Computed values

compound	symmetry	method	calculated energy band gap [eV]
Au3Zr	Pmmn, #59	M06-SX	0.00